{"compound": "a Ge dangling bond (backed by three Ge) near the interface of HfO2 on Ge(001)", "system": "0.7 Å into the Ge from interface 2, the lower (001) face of Ge against HfO2, total charge 0, reaction: Ge-H + H′2 → Ge-H′ + HH′", "method": "HSE", "remark": "one path at one site in one model; an end point may not be fully relaxed; more than one step, with one saddle converged; the path dips below its start; not checked against measurements", "activation energy of the forward reaction [eV]": 1.24}
{"compound": "regular Hf-O bond near the interface of HfSiO₄ on Si(001)", "system": "1.4 Å into the amorphous HfSiO4 from interface 1, the upper (001) face of Si against HfSiO4, total charge 0, reaction: Hf-O + H2 → Hf-H + H-O", "method": "r²SCAN+rVV10", "remark": "one path at one site in one model; not checked against measurements", "activation energy of the forward reaction [eV]": 2.55, "reverse activation energy [eV]": 0.24, "reaction energy, ΔE [eV]": 2.31}
{"compound": "O vacancy near the interface of SiO₂ with the polar basal-plane faces of 4H-SiC, model 3", "system": "0.6 Å into the amorphous SiO2 from interface 2, the C face, (000-1), of 4H-SiC against SiO2, total charge +1, reaction: among the atoms of Si-H-C, a step that breaks C-H and Si-H and forms C-Si and O-H", "method": "HISS", "remark": "one path at one site in one model; a more direct path may be much lower; the reactants have a lower arrangement; not checked against measurements", "activation energy of the forward reaction [eV]": 0.77}
{"compound": "O vacancy in the near-interface region of SiO₂ on polar-face GaN", "system": "3.0 Å into the amorphous SiO2 from interface 1, the Ga face, (0001), of GaN against SiO2, total charge 0, reaction: among the atoms of Si-Si + HF, a step that breaks Ga-F, Si-Si and O-H and forms Ga-H, Si-F and Si-F", "method": "r²SCAN", "remark": "one path at one site in one model; a more direct path may be much lower; more than one step, with one saddle converged; not checked against measurements", "activation energy of the forward reaction [eV]": 1.32, "reverse activation energy [eV]": 2.52}
{"compound": "silicon dangling bond back-bonded to three oxygen atoms near the interface of SiO₂ with Si(110)", "system": "4.3 Å into the amorphous SiO2 from interface 2, total charge 0, reaction: Si-H + HCl → Si-Cl + H2", "method": "RPBE", "remark": "one path at one site in one model; the reactants have a lower arrangement; not checked against measurements", "activation energy of the forward reaction [eV]": 0.89, "reaction energy, ΔE [eV]": -1.59}
{"compound": "As dangling bond with one As, one Ga and one In back-bond near the Al₂O₃/As-terminated In₀.₅Ga₀.₅As(001) interface", "system": "1.4 Å into the In0.5Ga0.5As from interface 2, the lower As-terminated (001) face of In0.5Ga0.5As against Al2O3, total charge 0, reaction: As-H + H′2 → As-H′ + HH′", "method": "HISS", "remark": "one path at one site in one model; an end point may not be fully relaxed; more than one step, with one saddle converged; the path dips below its start; not checked against measurements", "activation energy of the forward reaction [eV]": 1.04}
{"compound": "SiO₂ on Si₀.₇₅Ge₀.₂₅(110) strained to the silicon lattice", "system": "Si dangling bond (backed by three Si, a centre of the Pb family) near the interface, 0.9 Å into the Si0.75Ge0.25 from interface 1, total charge 0, reaction: Si-H → bare Si + H in a nearby bond", "method": "r²SCAN", "remark": "one path at one site in one model; the same calculation in HSE06 missed its lab check", "activation energy of the forward reaction [eV]": 2.54, "reverse activation energy [eV]": 0.78, "reaction energy, ΔE [eV]": 1.76}
{"compound": "regular Hf-O bond near the interface of HfO₂ on In-terminated InAs(001)", "system": "3.2 Å into the amorphous HfO2 from interface 1, the upper cation-terminated (001) face of InAs against HfO2, total charge 0, reaction: among the atoms of Hf-O + H2, a step that breaks In-O, In-O, O-Hf, O-Hf, Hf-O and H-H and forms In-O, In-H, O-Hf, O-H, O-Hf, Hf-O and Hf-O", "method": "RPBE", "remark": "one path at one site in one model; a more direct path may be much lower; not checked against measurements", "activation energy of the forward reaction [eV]": 0.64, "reverse activation energy [eV]": 0.45}